Calculated properties

| crystal | symmetry | method | result |
|---|---|---|---|
| MgZn2WN4 | I-42m | r²SCAN | E above hull 10 meV/atom; E_coh 4.60 eV atom⁻¹; density ρ 6.63 g/cc; DFT+SOC formation energy -0.622 eV atom⁻¹ |
| Ti2Ta2In | I4/mmm | PBEsol+SOC | electrical resistivity at 300 K 30.0 μΩ·cm |